[LDA] AgY3 (space group P4/mmm, No. 123): atomic volume = 26 Å³/atom
[GGA-PBEsol] Sc4Au3Cd (space group R-3m), at 3 GPa: atomic volume = 19 Å³/atom
[r²SCAN] TiCsO6Br (space group P312, No. 149): static dielectric constant ε0 = 11
[AM05] ZrNaAsO5 (space group C2/c, No. 15): heat of formation = -2.2 eV per atom
[GGA-PBEsol] Cs5H3F2 (space group C2/m, No. 12): lowest zone-centre optic mode frequency (negative when imaginary) = 35.72 cm^-1
[HSE] BaSrCdTeO6 (space group Cm), on the lattice of BaSrZnTeO6: computed band gap = 3.9 eV
[r²SCAN] Ag3Mg (space group I4/mmm, No. 139): ρ0λ within the basal plane = 8.985 10⁻¹⁶ Ω m², ρλ product along [001] = 8.473 10⁻¹⁶ Ω m²
[EV93] ZrSe2 (space group R-3m, No. 166): computed band gap = 0.6 eV [lab value: ZrSe2 (1T, P-3m1): band gap 1.1 eV]
[r²SCAN+D3(BJ)] Hf3PtSe8 (space group P-3m1), -1.6% biaxial strain in the (0001) plane: strain perpendicular to the (0001) plane = 0.991 %
[HSE06+D3(BJ)] AlGaSeS (space group P3m1, No. 156), -3% isotropic strain within the (0001) plane: computed smallest direct gap = 3.219 eV
[SevenNet-0 (machine-learned potential)] Sc2MgGeO6 (space group R3, No. 146): lowest zone-centre optic mode frequency (negative when imaginary) = 188.1 cm^-1
[HSE] TiV2Au (space group F-43m) (remark: doubtful: it includes the strain energy of another functional's geometry): heat of formation = 0.0 eV per atom
[r²SCAN] Pb3S2Se (space group Immm): cell length a = 4.270 Å, b-axis lattice constant = 6.050 Å, lattice parameter c = 12.82 Å, density = 7.670 g/cm³, average nearest-neighbor distance = 2.991 Å
[r²SCAN] MnAg2 (space group P4/nmm) (remark: not the ground state): atomic volume = 17 Å³/atom
[r²SCAN] Sr4O3 (space group P-43m, No. 215), at the lattice parameters of Ba4O3: computed band gap = 0.2 eV
[PBEsol+DMFT] TiZrGe (space group Ima2): largest persistent d-electron local moment in the paramagnet = 0.119 Bohr magnetons, maximum equal-time d-shell moment = 1.638 Bohr magnetons